First-principles data

Crystal	Functional	Elastic stiffness coefficient c33 [GPa]	Elastic stiffness coefficient c44 [GPa]	Elastic stiffness coefficient c66 [GPa]
beta1-trinickel silicide	vdW-DF2	242	93.7	93.7